Simulation summary

At the ωB97X-D3(BJ) level, gaseous LaI2 (name: lanthanum diiodide) shows a centre-to-ligand La–I distance of 2.862 angstrom and a θ_I-La-I of 117 degrees.